DFT results

Formula  Symmetry  Functional  Remark  Formation energy per atom [eV/atom]
SnSi₇C₈  Pm  DFT-LDA  doubtful: it includes the strain energy of another functional's geometry  -0.1
FeC₂N₂Te₂  C2/m  r2SCAN+rVV10  doubtful: it includes the strain energy of another functional's geometry  0.3
MoWGeSi₃  Cm  DFT (PBEsol)  -  -0.4
Sn₂HfGeO₈  Cmm2  MACE-MPA-0 (machine-learned potential)  -  -2.2